DFT results

a (001) slab in vacuum with 6 cation layers cleaved from bulk α-PbO2-type TiO2 (space group Pbcn) (planes indexed in a 4.5 × 5.5 × 4.9 Å lattice, (2×1) surface mesh, loading of 2 HF/50 Å² on each face) was studied in one-shot HSE06 on r2SCAN+rVV10 orbitals and geometries (remark: not checked against measurements), where its surface energy (mean of both faces, relative to the crystal and free HF at 0 K) equals 0.07 J/m^2 and its reaction energy per HF taken up by the bare film (negative if exothermic) equals -1.687 eV.

Within r2SCAN+rVV10, a free-standing (100) slab of antipolar orthorhombic (Pbca) ZrO2 with 6 cation layers (-1.5% biaxially strained bare slab, indexed to a 10.1 × 5.3 × 5.1 Å cell) (remark: not checked against measurements; it may have no barrier to the lower form; only metastable) is found to have a surface energy (mean of both faces, relative to the equally strained crystal) of 2.20 J/m^2, a ΔE vs. unstrained bulk m-phase (P21/c) of 634.7 meV per cation, an E − E_min (E_min: lowest energy found for this film) of 112 meV per cation and an unsigned vacuum potential jump ΔV_vac between opposite faces of 0.00 eV.

Within PBEsol on r2SCAN+rVV10 geometries, a free-standing (001) slab of antipolar orthorhombic (Pbca) Hf0.5Zr0.5O2 with 6 cation layers (layered order with alternate Hf and Zr planes, 10.0 × 5.2 × 5.1 Å reference cell for indices, +1.5% biaxial lattice strain, no surface passivation) (remark: not checked against measurements; it may have no barrier to the lower form; only metastable) is found to have a surface energy (mean of both faces, relative to the equally strained crystal) of 1.68 J/m^2, a ΔE vs. unstrained bulk m-phase (P21/c) of 538.1 meV per cation and an unsigned vacuum potential jump ΔV_vac between opposite faces of 0.00 eV.

Within r2SCAN+rVV10, a free-standing rutile (P42/mnm) SnO2(110) slab with 4 cation layers (2×1 cell (43 Å²), 1 O on each side, each exchanged for 2 Cl) (remark: not checked against measurements) is found to have a surface energy (mean of both faces, relative to the crystal and free HCl and H2O at 0 K) of 0.63 J/m^2, an energy relative to the bulk rutile (P42/mnm) phase and free HCl and H2O at 0 K of 212.2 meV per cation, an energy of the exchange reaction between the bare film and HCl, evolving H2O, per O replaced by 2 Cl (negative if exothermic) of -2.369 eV, an unsigned vacuum potential jump ΔV_vac between opposite faces of 0.00 eV and an ionization potential change ΔI compared with the bare slab (bulk valence band top to vacuum level, both faces averaged) of 0.35 eV.